a-SiO₂ with a surface OH coverage of 4.1 per nm², reaction OH* + pyrrole → NC4H4* + H2O, in-plane cell area 1.45 nm², pressure of the gas 10 Pa by transition-state theory on optB88-vdW//r2SCAN+rVV10 (remark: r2SCAN+rVV10 missed its lab check on sticking probabilities; an approximate top, which may be no true saddle; one patch of a glass that a learned potential made; the adsorbed and transition states count from slightly different forms of the surface; the slab has a lower form) → log10 of the net rate per site in s⁻¹ at 150 °C, ignoring competing reactions -8.4, log10 of the net rate per site in s⁻¹ at 250 °C, ignoring competing reactions -6.8, log10 of the net rate per site in s⁻¹ at 350 °C, ignoring competing reactions -5.7, log10 of the net rate per site in s⁻¹ at 450 °C, ignoring competing reactions -5.0
a-Si₃N₄ with 4.3 NH₂/nm² and 4.3 NH/nm², reaction [C2F3O2]* + Ru(tmm)(CO)3 → [C2F3O2]Ru(tmm)(CO)2* + CO (Ru(tmm)(CO)3 = tricarbonyl(trimethylenemethane)ruthenium) at a full inhibitor layer of CF3COOH (bound by CF3COOH + NH2* → C2O2F3* + NH3; 3.4 per nm²), in-plane cell area 1.16 nm², pressure of the gas 10 Pa by transition-state theory on r2SCAN+rVV10 (remark: not checked against measurements; an unconfirmed saddle; its edge-sharing tetrahedra may be unusually reactive; one patch of a glass that a learned potential made; the slab has a lower form; with estimated vibrations) → log10 of the net rate per site in s⁻¹ at 150 °C, ignoring competing reactions -15.3, log10 of the net rate per site in s⁻¹ at 250 °C, ignoring competing reactions -12.4, log10 of the net rate per site in s⁻¹ at 350 °C, ignoring competing reactions -10.5
bare W(110) surface, reaction [S]* + HfCp(OMe)3 → OMe* + [S]Hf(C5H5)(OMe)2 (HfCp(OMe)3 = (cyclopentadienyl)trimethoxohafnium) at a full inhibitor layer of butanethiol (bound by BuSH → C4H9* + S* + ½ H2; 2.7 per nm²), in-plane cell area 1.48 nm², pressure of the gas 10 Pa by transition-state theory on optB88-vdW//r2SCAN+rVV10 (remark: not checked against measurements; no saddle was found; the products lie above the transition state; with estimated vibrations) → log10 of the net rate per site in s⁻¹ at 150 °C, ignoring competing reactions -41.9, log10 of the net rate per site in s⁻¹ at 250 °C, ignoring competing reactions -33.2, log10 of the net rate per site in s⁻¹ at 350 °C, ignoring competing reactions -27.4
a-Al₂O₃ with a surface OH coverage of 7.2 per nm², reaction [C4H10O3Si]H* + MoO2Cl2 → [C4H10O3Si]MoO2Cl* + HCl at a full inhibitor layer of butyltrihydroxysilane (bound by Si(nBu)(OH)3 + OH* → SiC4H11O3* + H2O; 3.6 per nm²), less one molecule per cell,, in-plane cell area 1.11 nm², pressure of the gas 10 Pa by transition-state theory on HSE06-D3(BJ)//r2SCAN+rVV10 (remark: not checked against measurements; an unconfirmed saddle; one patch of a glass that a learned potential made; the reference layer relaxed to a lower form; the separated products may be too high; the slab has a lower form; with estimated vibrations) → log10 of the net rate per site in s⁻¹ at 250 °C, ignoring competing reactions -1.1, log10 of the net rate per site in s⁻¹ at 400 °C, ignoring competing reactions -0.9, log10 of the net rate per site in s⁻¹ at 550 °C, ignoring competing reactions -0.7
a-HfO₂ with a surface OH coverage of 6.7 per nm², reaction Hf(NMe2)4 → HfC8H24N4(H)* (in which the surface's O-H bond parts, with what it took from the surface in brackets; Hf(NMe2)4 = tetrakis(dimethylamido)hafnium) at a full inhibitor layer of 1,2,4-triazole (bound by triazole + OH* → C2H2N3* + H2O; 4.2 per nm²), less one molecule per cell,, in-plane cell area 1.19 nm², pressure of the gas 10 Pa by transition-state theory on rev-vdW-DF2//r2SCAN+rVV10 (remark: not checked against measurements; one patch of a glass that a learned potential made; other bonds change too; the product can fall back, so it assumes a further step that takes 1 s; with estimated vibrations) → log10 of the net rate per site in s⁻¹ at 150 °C, ignoring competing reactions -0.8, log10 of the net rate per site in s⁻¹ at 250 °C, ignoring competing reactions -4.6, log10 of the net rate per site in s⁻¹ at 350 °C, ignoring competing reactions -7.2
bare Ru(0001) surface, reaction HfCl4 → HfCl3* + Cl* at a full inhibitor layer of acetylacetone (enol) (bound by Hacac → C5H7O2* + ½ H2; 2.5 per nm²), in-plane cell area 1.57 nm², pressure of the gas 10 Pa by transition-state theory on rev-vdW-DF2//r2SCAN+rVV10 (remark: not checked against measurements; the inhibitors move aside, over an unknown barrier; the product can fall back, so it assumes a further step that takes 1 s; with estimated vibrations) → log10 of the net rate per site in s⁻¹ at 150 °C, ignoring competing reactions -1.9, log10 of the net rate per site in s⁻¹ at 250 °C, ignoring competing reactions -4.1, log10 of the net rate per site in s⁻¹ at 350 °C, ignoring competing reactions -5.5